Computed values

crystal  space group  system  method  result
Sc₂SiO₅  I4₁/amd, tetragonal  negative charge carriers (e⁻)  HSE06 + SOC  Seebeck coefficient at 900 K (doping 1e+18 per cm³) -602 μV/K; Seebeck coefficient at 900 K (doping 1e+19 per cm³) -405 μV/K; Seebeck coefficient at 900 K (doping 1e+20 per cm³) -214 μV/K; Seebeck coefficient at 900 K (doping 1e+21 per cm³) -70 μV/K
hexagonal Mn₃Sn  P6₃/mmc, hexagonal  at T = 600 K  r2SCAN meta-GGA  frequency below which heat is carried (50%) 81 cm-1; frequency below which heat is carried (90%) 169 cm-1